{"compound": "LaAu11Zn", "space_group": "C2/m", "method": "r2SCAN meta-GGA", "magnetic moment [μB per atom]": 0.0}
{"compound": "Cd3Ga2Te6", "space_group": "C2", "method": "r2SCAN meta-GGA", "magnetic moment [μB per atom]": 0.0}
{"compound": "Mn3FeAl4", "space_group": "I4/mmm", "method": "r2SCAN meta-GGA", "magnetic moment [μB per atom]": 0.0}
{"compound": "PtCr2O8", "space_group": "P-3", "method": "r2SCAN+rVV10", "magnetic moment [μB per atom]": 0.0}
{"compound": "Bi3(Se2O5)(SeO3)3F", "space_group": "P21", "method": "r2SCAN meta-GGA", "magnetic moment [μB per atom]": 0.0}
{"compound": "CoHf7Zr8O32", "space_group": "I-42m", "method": "r2SCAN meta-GGA", "remark": "the magnetic order is undecided", "magnetic moment [μB per atom]": 0.1}
{"compound": "sodium zirconate", "space_group": "C2/c", "method": "r2SCAN meta-GGA", "magnetic moment [μB per atom]": 0.0}
{"compound": "Ca2In", "space_group": "P63/mmc", "method": "r2SCAN meta-GGA", "magnetic moment [μB per atom]": 0.0}
{"compound": "EuPd3B", "space_group": "Pm-3m", "method": "r2SCAN+rVV10", "magnetic moment [μB per atom]": 0.0}
{"compound": "CeNiB4", "space_group": "I4/mmm", "method": "r2SCAN+rVV10", "magnetic moment [μB per atom]": 0.0}
{"compound": "Ba7MgTa32O88", "space_group": "P312", "method": "r2SCAN meta-GGA", "magnetic moment [μB per atom]": 0.0}
{"compound": "Ta2TeSe2", "space_group": "P21/m", "method": "r2SCAN+rVV10", "magnetic moment [μB per atom]": 0.0}
{"compound": "dinickel boride", "space_group": "I4/mcm", "method": "r2SCAN+rVV10", "magnetic moment [μB per atom]": 0.0}
{"compound": "ZnInAsTe", "space_group": "Pca21", "method": "r2SCAN meta-GGA", "magnetic moment [μB per atom]": 0.0}
{"compound": "Y3ZnSi2", "space_group": "Pnma", "method": "r2SCAN meta-GGA", "magnetic moment [μB per atom]": 0.0}
{"compound": "triclinic perovskite bismuth nickelate", "method": "r2SCAN+U+rVV10", "magnetic moment [μB per atom]": 0.0}